formula  symmetry  theory  remark  top optical phonon [cm⁻¹]
tetragonal PbPdF4  I4/mcm  PBE0  without LO-TO splitting  502
triclinic Na3BiO(OH)4·2H2O  P-1  r²SCAN+rVV10  without LO-TO splitting  3762
Y3Ga5O12  Ia-3d  r2SCAN  without LO-TO splitting  750
orthorhombic K4GeSe4  Pnma  r²SCAN+rVV10  without LO-TO splitting  279
manganese metagermanate ilmenite  -  r²SCAN+U  without LO-TO splitting  699
Cd2Sb2O7  Fd-3m  r2SCAN  without LO-TO splitting  831
chalcopyrite lithium aluminum telluride  -  r²SCAN+rVV10  without LO-TO splitting  343
Cu3MgV4O14  P1  r²SCAN+U  without LO-TO splitting  992
tetragonal ordered Cd0.2Zn0.8O  I-4m2  r2SCAN  without LO-TO splitting  545
triclinic Zr7O11N2  P1  r2SCAN  without LO-TO splitting  780
tetragonal NaInSe2  I-42d  r²SCAN+rVV10  without LO-TO splitting  225
orthorhombic Zn2TaN3  Cmc21  HSE06  without LO-TO splitting  866